Simulation summary

According to DFT-PBE, monoclinic WMoO6 (P2_1/m) has a hole conductivity effective mass (directional harmonic mean) of 1.757 m_e.
According to rev-vdW-DF2, orthorhombic Li2ClI (Amm2) has a heat of formation of -1.63 eV atom⁻¹.
According to MS2, rhombohedral AsSbSe2Te (R3m) (remark: doubtful: it includes the strain energy of another functional's geometry) has a heat of formation of -0.08 eV atom⁻¹.
At the DFT-PBE level, tetragonal Fe3Ni5Zn2 (P4/mmm) (+1.5% (001) biaxial strain) shows an a-axis lattice constant of 2.619 Å, a lattice parameter c of 17.16 Å, a density ρ of 8.352 g/cc, a mean NN distance of 2.511 Å, a minimum first-shell distance around Fe of 2.495 Å and a longest Fe–X distance (X = first-shell neighbor) of 2.619 Å.